Calculated properties

## RuAl (Pm-3m), Mn-O pair (Mn on Al's site and interstitial O), CsCl type structure, 108-site supercell, 4.50 Å apart, sharing no host neighbours, O beside 2 Al and 3 Ru
r2SCAN meta-GGA results
shortest O-Al interatomic distance: 1.81 Å